Relaxed structures from a DFT study of interstitial Zn at the As core of the Frank partial of vacancy type in GaAs (F-43m)

They can include metastable forms and reference structures, such as a clean host or a free molecule. Learned potentials proposed many of the starting structures, and made any amorphous part.

The host after the guest has left (308 As and 308 Ga atoms), relaxed in r2SCAN:
616
Lattice="21.3215 -21.2769 -1.8854 20.0624 21.2769 1.9412 0 0 16.0337" pbc="T T T"
As 23.968 -11.88 0.041
Ga 26.285 -11.05 0.014
As 26.289 -8.591 0.022
As 19.374 -8.495 0.047
As 12.431 -7.921 0.043
Ga 21.695 -7.754 0.041
Ga 28.536 -7.626 -0.004
As 33.071 -7.471 0.021
Ga 14.803 -7.387 0.042
Ga 7.865 -6.641 0.045
Ga 35.274 -6.262 0.045
As 21.704 -5.309 0.04
As 28.512 -5.217 0.015
As 14.83 -4.96 0.033
Ga 24.004 -4.547 0.03
As 7.906 -4.188 0.042
Ga 30.553 -3.886 0.027
As 35.278 -3.737 0.044
Ga 3.359 -2.97 0.025
As 24.1 -2.113 0.028
Ga 29.54 -1.703 0.032
Ga 19.544 -1.181 0.047
Ga 26.363 -1.228 0.015
As 3.503 -0.485 0.02
As 37.704 -0.355 0.046
As 19.108 -18.343 0.089
Ga 21.498 -17.584 0.092
As 21.587 -15.12 0.067
Ga 23.945 -14.345 0.052
Ga 16.946 -14.093 0.068
As 16.997 -11.627 0.054
Ga 19.343 -10.944 0.055
Ga 12.426 -10.377 0.051
Ga 17.173 -4.336 0.052
Ga 10.256 -3.555 0.101
Ga 37.637 -2.851 0.051
As 17.226 -1.917 0.05
Ga 8.369 0.009 0.06
Ga 12.535 -0.781 0.152
Ga 10.96 3.358 0.501
As 10.3 -1.255 0.856
As 12.724 1.608 0.886
Ga 9.526 7.375 1.724
As 9.588 9.897 1.796
Ga 29.72 -10.698 1.945
As 7.376 6.102 1.903
As 14.093 7.66 1.916
As 16.312 11.028 1.945
Ga 11.688 11.313 1.9
Ga 27.482 -14.315 2.009
As 27.487 -11.814 2.012
Ga 22.812 -11.044 2.046
As 22.836 -8.586 2.043
As 29.779 -8.218 1.993
Ga 25.146 -7.771 2.028
Ga 31.891 -6.799 2.023
As 25.147 -5.319 2.033
Ga 20.604 -4.459 2.049
Ga 27.406 -4.394 2.016
As 31.888 -4.287 2.029
As 4.478 -3.86 2.037
Ga 6.86 -3.196 2.041
Ga 34.051 -2.937 2.04
As 20.684 -2.022 2.044
As 27.724 -1.962 2.023
As 13.797 -1.75 2.046
Ga 22.992 -1.255 2.037
As 34.057 -0.309 2.035
Ga 4.735 0.281 2.047
Ga 38.952 0.452 2.044
Ga 31.867 0.992 2.027
As 23.012 1.173 2.046
Ga 25.314 1.952 2.032
As 4.976 2.785 2.022
Ga 7.408 3.52 2.038
As 32.156 3.474 2.019
Ga 34.541 4.032 2.02
As 25.307 4.359 2.022
Ga 27.652 4.93 2.018
Ga 20.838 5.305 2.031
As 34.653 6.518 2.006
As 27.732 7.362 2.002
As 20.859 7.743 1.998
Ga 30.11 7.87 2.004
Ga 23.173 8.481 1.999
Ga 16.346 8.587 1.97
As 30.127 10.324 1.994
As 23.193 10.921 1.981
Ga 25.533 11.603 1.987
Ga 18.621 11.869 1.961
As 25.562 14.045 1.979
As 18.639 14.323 1.95
Ga 20.982 15.103 1.961
As 21.044 17.561 1.954
As 22.682 -18.412 2.103
Ga 17.937 -17.486 2.089
As 25.132 -15.157 2.055
As 18.063 -15.005 2.074
Ga 20.425 -14.275 2.071
As 20.477 -11.811 2.059
As 13.544 -11.328 2.051
Ga 15.897 -10.717 2.063
As 15.92 -8.271 2.056
As 8.969 -7.58 2.051
Ga 18.264 -7.625 2.055
Ga 11.339 -7.031 2.077
As 18.291 -5.189 2.055
As 11.351 -4.594 2.084
Ga 13.735 -4.151 2.06
Ga 16.141 -1.115 2.082
As 7.015 -0.693 2.056
As 16.281 1.293 2.084
Ga 18.544 2.096 2.066
As 18.546 4.526 2.053
Ga 13.984 5.271 2.177
As 11.585 4.703 2.679
As 12.776 1.465 3.383
As 10.838 6.865 3.688
Ga 12.902 8.265 3.905
As 12.891 10.698 3.918
Ga 15.133 11.771 3.946
As 15.147 14.247 3.937
As 17.499 17.597 3.944
As 19.969 20.874 3.939
As 23.966 -11.878 4.049
Ga 26.283 -11.05 4.022
As 26.286 -8.591 4.028
Ga 28.526 -7.613 3.992
As 33.072 -7.475 4.03
Ga 35.272 -6.264 4.049
As 28.506 -5.209 4.015
Ga 24.007 -4.549 4.042
Ga 30.55 -3.885 4.026
As 35.275 -3.739 4.042
Ga 3.338 -2.975 4.031
As 24.099 -2.114 4.047
Ga 29.537 -1.703 4.013
Ga 26.363 -1.233 4.038
Ga 12.679 -0.878 4.031
As 3.444 -0.489 4.023
As 37.7 -0.355 4.045
Ga 1.13 0.391 4.008
As 30.529 0.494 4.037
Ga 35.354 0.514 4.028
Ga 21.885 2.016 4.047
Ga 15.091 2.108 4.01
As 35.617 3.046 4.026
Ga 3.758 3.642 3.996
As 28.736 4.114 4.043
As 21.926 4.451 4.04
Ga 31.124 4.479 4.036
Ga 24.231 5.192 4.044
As 31.214 6.936 4.014
Ga 33.576 7.489 4.009
As 24.282 7.619 4.002
As 17.446 7.78 3.992
Ga 26.621 8.274 3.987
Ga 19.746 8.587 4
As 26.645 10.703 3.985
As 19.75 11.032 3.973
Ga 29.018 11.247 3.998
Ga 22.079 11.791 3.982
As 22.111 14.243 3.971
Ga 24.465 14.952 3.983
Ga 17.467 15.129 3.951
Ga 19.871 18.396 3.953
As 19.104 -18.341 4.098
Ga 21.493 -17.581 4.103
As 21.586 -15.117 4.077
Ga 23.944 -14.342 4.063
Ga 16.946 -14.1 4.08
As 16.999 -11.633 4.072
Ga 19.345 -10.946 4.066
Ga 12.447 -10.418 4.063
As 19.376 -8.496 4.063
As 12.466 -7.98 4.056
Ga 21.698 -7.755 4.052
Ga 14.822 -7.388 4.076
Ga 7.865 -6.649 4.053
As 21.706 -5.309 4.056
As 14.855 -4.957 4.081
Ga 17.199 -4.342 4.071
As 7.9 -4.183 4.056
Ga 10.279 -3.686 4.132
Ga 37.634 -2.851 4.057
As 17.288 -1.922 4.069
Ga 19.589 -1.177 4.057
Ga 8.213 0.023 4.11
As 26.392 1.147 4.055
As 19.593 1.257 4.083
As 8.559 2.543 4.093
As 15.189 4.498 4.111
Ga 17.456 5.351 4.062
Ga 11.037 2.955 4.306
As 10.333 -1.264 4.754
Ga 28.609 1.825 4.802
Ga 9.525 7.329 5.798
As 9.599 9.866 5.813
Ga 29.707 -10.665 5.935
As 7.339 6.128 5.898
As 13.989 7.497 5.946
Ga 11.686 11.306 5.917
Ga 27.484 -14.312 6.043
As 27.486 -11.807 6.022
As 29.772 -8.191 5.986
Ga 25.149 -7.771 6.038
Ga 31.888 -6.78 6.023
As 25.15 -5.319 6.044
Ga 27.41 -4.394 6.025
As 31.886 -4.27 6.032
As 4.467 -3.856 6.039
Ga 34.068 -2.947 6.046
As 27.741 -1.963 6.033
As 13.856 -1.6 6.042
As 34.125 -0.336 6.045
Ga 4.655 0.313 6.029
Ga 31.931 0.872 6.036
As 4.946 2.804 6.008
As 32.155 3.411 6.028
Ga 7.365 3.577 6.043
Ga 34.529 4.022 6.029
As 25.34 4.338 6.035
Ga 27.672 5.057 6.027
Ga 20.828 5.296 6.047
As 34.653 6.509 6.016
As 27.715 7.452 6.011
As 20.87 7.736 5.998
Ga 30.111 7.88 6.014
Ga 16.255 8.51 5.984
Ga 23.182 8.482 6.003
As 30.137 10.329 6.004
As 23.194 10.92 5.988
As 16.279 10.973 5.957
Ga 25.54 11.582 5.995
Ga 18.593 11.839 5.972
As 25.564 14.031 5.987
As 18.621 14.3 5.96
Ga 20.965 15.089 5.971
As 21.027 17.55 5.963
As 22.685 -18.408 6.112
Ga 17.939 -17.486 6.102
As 25.133 -15.15 6.07
As 18.064 -15.006 6.087
Ga 20.426 -14.275 6.083
As 20.479 -11.811 6.072
As 13.55 -11.337 6.075
Ga 22.814 -11.045 6.058
Ga 15.9 -10.715 6.082
As 22.839 -8.586 6.056
As 15.925 -8.266 6.087
As 8.976 -7.58 6.059
Ga 18.268 -7.622 6.074
Ga 11.362 -7.099 6.066
As 18.292 -5.186 6.083
As 11.404 -4.675 6.067
Ga 20.603 -4.458 6.067
Ga 13.743 -4.04 6.071
Ga 6.842 -3.188 6.062
As 20.673 -2.021 6.077
Ga 22.98 -1.259 6.058
Ga 16.203 -1.054 6.064
As 6.915 -0.657 6.083
Ga 38.935 0.455 6.056
As 22.926 1.169 6.072
As 16.124 1.354 6.092
Ga 25.21 1.91 6.05
Ga 18.44 2.103 6.069
As 18.531 4.533 6.079
Ga 14.006 5.051 6.153
As 12.041 3.492 6.522
As 10.364 -1.225 7.321
Ga 28.613 1.828 7.274
As 10.694 6.873 7.844
Ga 12.679 -0.56 7.922
Ga 12.839 8.2 7.942
As 12.875 10.659 7.927
As 15.137 14.241 7.945
Ga 26.285 -11.047 8.036
As 26.29 -8.589 8.039
Ga 28.531 -7.613 8.005
As 33.067 -7.449 8.035
As 28.509 -5.208 8.025
Ga 30.552 -3.883 8.037
Ga 10.289 -3.641 7.99
Ga 3.345 -2.963 8.042
Ga 29.54 -1.701 8.046
Ga 26.365 -1.233 8.038
As 3.446 -0.476 8.039
Ga 8.311 0.119 7.999
Ga 1.13 0.395 8.021
As 30.531 0.496 8.036
As 26.4 1.148 8.034
As 35.618 3.047 8.037
Ga 3.762 3.651 8.01
As 28.737 4.121 8.014
Ga 31.126 4.48 8.017
Ga 24.225 5.189 8.023
As 31.217 6.936 8.016
Ga 33.581 7.483 8.021
As 24.278 7.618 8.012
As 17.468 7.797 7.981
Ga 26.618 8.272 8.031
Ga 19.764 8.595 7.991
As 26.645 10.702 8.01
As 19.758 11.038 7.978
Ga 29.019 11.245 8.008
Ga 15.113 11.758 7.952
Ga 22.084 11.796 7.988
As 22.114 14.247 7.978
Ga 24.467 14.954 7.985
Ga 17.46 15.125 7.959
As 17.492 17.596 7.952
Ga 19.863 18.398 7.963
As 19.953 20.877 7.955
As 19.111 -18.342 8.109
Ga 21.502 -17.582 8.116
As 21.588 -15.119 8.089
Ga 23.946 -14.344 8.08
Ga 16.949 -14.096 8.092
As 23.969 -11.88 8.061
As 17.003 -11.629 8.086
Ga 19.348 -10.944 8.079
Ga 12.444 -10.414 8.082
As 19.379 -8.493 8.079
As 12.462 -7.97 8.082
Ga 21.701 -7.754 8.064
Ga 14.807 -7.338 8.083
Ga 7.875 -6.635 8.061
Ga 35.272 -6.255 8.059
As 21.708 -5.308 8.07
As 14.826 -4.889 8.099
Ga 24.01 -4.549 8.052
Ga 17.178 -4.305 8.081
As 7.915 -4.167 8.055
As 35.275 -3.732 8.06
Ga 37.635 -2.848 8.069
As 24.101 -2.114 8.06
As 17.241 -1.881 8.103
Ga 19.553 -1.161 8.083
As 37.703 -0.352 8.069
Ga 35.356 0.516 8.061
As 19.516 1.273 8.102
Ga 21.829 2.018 8.08
As 8.548 2.804 8.087
As 21.916 4.451 8.056
Ga 17.445 5.377 8.093
Ga 15.034 2.115 8.158
As 15.189 4.515 8.179
As 12.633 1.859 8.325
Ga 10.571 4.402 8.261
Ga 9.456 7.59 9.794
As 14.115 7.649 9.932
As 9.527 10.043 9.873
Ga 11.683 11.344 9.915
Ga 29.668 -10.601 10.003
As 29.755 -8.146 10.029
Ga 25.151 -7.772 10.049
Ga 31.889 -6.773 10.04
As 11.348 -4.538 10.043
Ga 27.412 -4.395 10.037
As 31.884 -4.268 10.046
As 4.495 -3.838 10.042
As 27.732 -1.964 10.044
As 7.041 -0.626 10.028
Ga 4.744 0.309 10.01
Ga 31.871 0.993 10.045
Ga 25.296 1.95 10.047
As 4.948 2.815 10.032
As 32.158 3.475 10.037
Ga 34.544 4.032 10.041
As 25.304 4.357 10.043
Ga 27.649 4.929 10.037
As 7.356 6.193 9.953
As 34.656 6.518 10.033
As 27.731 7.36 10.021
As 20.861 7.743 10.007
Ga 30.11 7.867 10.022
Ga 23.175 8.482 10.011
Ga 16.359 8.592 9.981
As 30.133 10.321 10.014
As 23.197 10.924 9.995
As 16.314 11.031 9.961
Ga 25.538 11.607 10.002
Ga 18.623 11.871 9.978
As 25.57 14.052 9.992
As 18.637 14.324 9.967
Ga 20.979 15.104 9.979
As 21.035 17.562 9.97
As 22.695 -18.41 10.129
Ga 17.941 -17.489 10.111
As 25.129 -15.155 10.091
As 18.066 -15.01 10.095
Ga 20.427 -14.277 10.093
Ga 27.469 -14.299 10.063
As 20.481 -11.814 10.08
As 27.474 -11.793 10.051
As 13.546 -11.321 10.094
Ga 22.816 -11.047 10.068
Ga 15.895 -10.698 10.085
As 22.842 -8.589 10.064
As 15.914 -8.243 10.086
As 8.982 -7.557 10.066
Ga 18.261 -7.605 10.079
Ga 11.35 -6.985 10.051
As 25.153 -5.321 10.053
As 18.278 -5.166 10.088
Ga 20.595 -4.449 10.073
Ga 13.685 -3.908 10.066
Ga 6.879 -3.149 10.052
Ga 34.052 -2.929 10.057
As 20.664 -2.01 10.087
As 13.668 -1.445 10.071
Ga 22.977 -1.252 10.067
Ga 16.063 -1.037 10.083
As 34.061 -0.305 10.055
Ga 38.955 0.455 10.071
As 22.987 1.176 10.062
Ga 18.397 2.11 10.122
Ga 7.346 3.617 10.069
As 18.523 4.537 10.099
Ga 20.822 5.305 10.064
As 16.087 1.366 10.207
Ga 14.001 5.259 10.171
As 11.58 4.741 10.582
As 10.309 -1.165 11.278
As 10.869 6.913 11.646
Ga 12.93 8.303 11.906
As 12.899 10.73 11.922
Ga 28.515 -7.591 12.038
As 33.071 -7.453 12.043
As 28.502 -5.193 12.05
Ga 10.27 -3.483 12.019
Ga 3.366 -2.958 12.046
Ga 29.542 -1.7 12.035
As 3.518 -0.474 12.04
Ga 1.178 0.391 12.03
As 35.62 3.046 12.048
Ga 3.772 3.641 12.037
As 31.217 6.94 12.032
Ga 33.579 7.493 12.038
As 24.282 7.624 12.018
As 17.467 7.787 12.001
Ga 26.622 8.282 12.003
Ga 19.763 8.591 12.01
As 26.652 10.714 12
As 19.761 11.039 11.988
Ga 29.026 11.265 12.011
Ga 15.142 11.79 11.959
Ga 22.088 11.801 11.996
As 15.151 14.262 11.951
As 22.124 14.255 11.985
Ga 24.478 14.97 11.995
Ga 17.473 15.139 11.968
As 17.503 17.605 11.961
Ga 19.875 18.403 11.974
As 19.974 20.88 11.974
As 19.111 -18.344 12.119
Ga 21.502 -17.587 12.128
As 21.586 -15.122 12.1
Ga 23.941 -14.346 12.092
Ga 16.946 -14.099 12.095
As 23.962 -11.881 12.075
As 17 -11.632 12.083
Ga 26.274 -11.045 12.055
Ga 19.345 -10.944 12.081
Ga 12.436 -10.357 12.086
As 26.284 -8.586 12.057
As 19.377 -8.494 12.076
As 12.435 -7.898 12.08
Ga 21.699 -7.754 12.068
Ga 14.79 -7.308 12.073
Ga 7.876 -6.612 12.065
Ga 35.276 -6.253 12.064
As 21.707 -5.309 12.069
As 14.791 -4.857 12.074
Ga 24.009 -4.549 12.058
Ga 17.152 -4.298 12.088
As 7.923 -4.148 12.059
Ga 30.554 -3.881 12.053
As 35.278 -3.73 12.059
Ga 37.638 -2.847 12.075
As 24.102 -2.115 12.064
As 17.183 -1.876 12.097
Ga 19.512 -1.164 12.082
Ga 26.366 -1.233 12.056
As 37.705 -0.352 12.068
Ga 8.343 0.035 12.074
As 30.532 0.497 12.053
Ga 35.357 0.516 12.051
As 26.399 1.148 12.06
As 19.545 1.268 12.096
Ga 21.85 2.018 12.056
As 8.522 2.602 12.078
As 28.739 4.119 12.06
As 21.919 4.452 12.064
Ga 31.128 4.482 12.053
Ga 24.227 5.194 12.063
Ga 17.391 5.353 12.098
Ga 12.458 -0.577 12.155
Ga 14.854 2.133 12.23
As 15.099 4.522 12.183
Ga 10.935 3.177 12.351
Ga 28.613 1.829 12.813
As 12.627 1.66 13.151
Ga 9.548 7.393 13.743
As 9.587 9.919 13.816
As 7.387 6.129 13.925
As 14.106 7.652 13.936
Ga 11.684 11.335 13.916
Ga 27.501 -14.328 14.048
As 27.491 -11.819 14.044
Ga 29.714 -10.681 13.961
As 29.776 -8.204 14.016
Ga 31.891 -6.788 14.048
As 4.998 2.797 14.045
As 32.155 3.412 14.045
Ga 34.528 4.023 14.049
As 25.348 4.342 14.047
Ga 27.678 5.066 14.042
As 34.653 6.511 14.039
As 27.719 7.462 14.028
As 20.87 7.74 14.018
Ga 30.115 7.894 14.029
Ga 23.184 8.488 14.021
Ga 16.35 8.593 13.994
As 30.138 10.346 14.02
As 23.2 10.928 14.004
As 16.318 11.034 13.97
Ga 25.546 11.598 14.01
Ga 18.626 11.875 13.987
As 25.577 14.049 13.999
As 18.642 14.328 13.975
Ga 20.986 15.109 13.986
As 21.05 17.567 13.978
As 22.703 -18.414 14.134
Ga 17.937 -17.488 14.117
As 25.146 -15.163 14.087
As 18.062 -15.008 14.101
Ga 20.422 -14.276 14.099
As 20.476 -11.812 14.086
As 13.539 -11.312 14.085
Ga 22.809 -11.043 14.076
Ga 15.893 -10.705 14.079
As 22.837 -8.586 14.072
As 15.911 -8.256 14.063
Ga 25.145 -7.766 14.06
As 8.969 -7.557 14.073
Ga 18.257 -7.618 14.077
Ga 11.321 -6.94 14.079
As 25.15 -5.316 14.062
As 18.277 -5.183 14.075
As 11.312 -4.479 14.074
Ga 20.591 -4.459 14.071
Ga 27.408 -4.387 14.056
As 31.889 -4.276 14.057
Ga 13.687 -3.997 14.108
As 4.488 -3.85 14.055
Ga 6.871 -3.188 14.071
Ga 34.069 -2.95 14.066
As 20.655 -2.024 14.07
As 27.745 -1.958 14.056
As 13.67 -1.563 14.12
Ga 22.967 -1.26 14.063
Ga 16.055 -1.045 14.118
As 7.066 -0.686 14.082
As 34.123 -0.338 14.062
Ga 4.778 0.292 14.056
Ga 38.954 0.453 14.075
Ga 31.932 0.872 14.054
As 22.939 1.168 14.06
Ga 25.22 1.912 14.051
Ga 18.445 2.099 14.117
Ga 7.43 3.562 14.074
As 18.509 4.531 14.098
Ga 20.811 5.3 14.065
As 16.133 1.361 14.17
Ga 13.946 5.256 14.196
As 11.545 4.695 14.581
Ga 28.613 1.829 15.285
As 10.879 6.875 15.686
Ga 12.923 8.301 15.91
As 12.895 10.728 15.93
Ga 1.171 0.388 16.036
As 26.4 1.152 16.044
Ga 3.787 3.632 16.031
As 28.739 4.122 16.028
Ga 31.127 4.483 16.033
Ga 24.233 5.195 16.033
As 31.215 6.941 16.031
Ga 33.575 7.5 16.035
As 24.281 7.625 16.03
As 17.471 7.793 16.009
Ga 26.622 8.283 16.048
Ga 19.766 8.593 16.017
As 26.649 10.715 16.026
As 19.761 11.039 15.996
Ga 29.023 11.265 16.022
Ga 15.14 11.791 15.966
Ga 22.088 11.799 16.006
As 15.15 14.265 15.96
As 22.122 14.251 15.993
Ga 24.475 14.962 16.001
Ga 17.473 15.139 15.976
As 17.505 17.606 15.969
Ga 19.881 18.402 15.979
As 19.983 20.879 15.972
As 30.529 0.496 16.051
Ga 35.355 0.513 16.076
As 19.601 1.251 16.089
Ga 21.89 2.015 16.081
As 8.588 2.583 16.12
As 35.617 3.044 16.053
As 21.928 4.451 16.06
Ga 17.407 5.362 16.104
Ga 15.054 2.147 16.221
As 15.115 4.542 16.185
